First-principles data

| compound | system | method | remark | bond dissociation energy at 0 K [eV] |
|---|---|---|---|---|
| the gas-phase dissociation ZrCl3(NMe2) → ZrCl2(NMe2) + Cl | - | PBE0-D3(BJ)//ωB97X-D3(BJ) | not checked against measurements | 4.96 |
| BCl3(NH3) → BCl2(NH3) + Cl (gas phase) | - | ωB97M-V//ωB97X-D3(BJ) | not checked against measurements | 5.09 |
| MoI4 → MoI3 + I (gas phase) | - | ωB97M-V//ωB97X-D3(BJ) | not checked against measurements | 2.02 |
| ZrCl2Br → ZrClBr + Cl (gas phase) | - | CCSD(T)//ωB97X-D3(BJ) | not checked against measurements | 5.26 |
| BiOCl → BiO + Cl (gas phase) | - | CCSD(T)//ωB97X-D3(BJ) | not checked against measurements | 2.82 |
| gas-phase dissociation c-Si5H10 → H9Si5 (SMILES [SiH]1[SiH2][SiH2][SiH2][SiH2]1) + H | parent molecule: cyclopentasilane | B2GP-PLYP-D3(BJ)//ωB97X-D3(BJ) | not checked against measurements | 3.54 |
| the gas-phase dissociation InHMe2 → InHMe + CH3 | - | CCSD(T)//ωB97X-D3(BJ) | not checked against measurements | 2.73 |
| PH2(NCO) → PH(NCO) + H (gas phase) | - | r2SCAN-D4//ωB97X-D3(BJ) | not checked against measurements | 3.07 |
| CrS2 → CrS + S (gas phase) | - | ωB97M-V//ωB97X-D3(BJ) | not checked against measurements; spin-contaminated | 3.06 |
| gas-phase dissociation CuCp(OH) → Cu(OH) + Cp | - | PBE0-D3(BJ)//ωB97X-D3(BJ) | not checked against measurements; the double hybrid and the other functionals disagree | 2.19 |
| gas-phase dissociation GeMeF → GeF + CH3 | - | B2GP-PLYP-D3(BJ)//ωB97X-D3(BJ) | not checked against measurements | 2.74 |
| gas-phase TiF2(NH3) fragmentation yielding TiF2 and NH3 | - | r2SCAN-D4//ωB97X-D3(BJ) | not checked against measurements | 1.18 |
| dissociation of an isolated Ga(allyl) molecule into atomic gallium and an allyl radical | - | PBE0-D3(BJ)//ωB97X-D3(BJ) | not checked against measurements | 2.24 |
| the gas-phase dissociation Rh(CO)(NO) → Rh(CO) + NO | - | ωB97M-V//ωB97X-D3(BJ) | not checked against measurements; unsure, as CCSD(T) disagrees | 1.76 |
| ReO2H → Re(O)H + O (gas phase) | - | PBE0-D3(BJ)//ωB97X-D3(BJ) | not checked against measurements; a ground state's spin is unsure | 6.73 |
| gas-phase dissociation SiH3Me → SiH2Me + H | - | r2SCAN-D4//ωB97X-D3(BJ) | not checked against measurements | 3.74 |
| BBr3(CO) → BBr2(CO) + Br (gas phase) | - | B2GP-PLYP-D3(BJ)//ωB97X-D3(BJ) | not checked against measurements | 2.71 |
| CHClI → CClI + H (gas phase) | - | CCSD(T)//ωB97X-D3(BJ) | not checked against measurements | 3.71 |
| AsH2(OH) → AsH(OH) + H (gas phase) | - | ωB97M-V//ωB97X-D3(BJ) | not checked against measurements | 2.91 |
| the gas-phase dissociation SiF4 → SiF3 + F | - | ωB97M-V//ωB97X-D3(BJ) | not checked against measurements | 7.02 |
| gas-phase GeCl3(NH2) fragmentation yielding GeCl3 and NH2 | - | CCSD(T)//ωB97X-D3(BJ) | not checked against measurements | 3.66 |
| the gas-phase dissociation Mo(NtBu)(NMe2) → Mo(NtBu) + NMe2 | - | ωB97M-V//ωB97X-D3(BJ) | not checked against measurements; a ground state's spin is unsure | 3.45 |
| gas-phase RuH2(PF3)3 fragmentation yielding RuH2(PF3)2 and PF3 | - | B2GP-PLYP-D3(BJ)//ωB97X-D3(BJ) | not checked against measurements | 2.00 |
| the gas-phase dissociation SnF4(NCMe) → SnF4 + MeCN | NCMe: acetonitrile | B2GP-PLYP-D3(BJ)//ωB97X-D3(BJ) | not checked against measurements | 0.79 |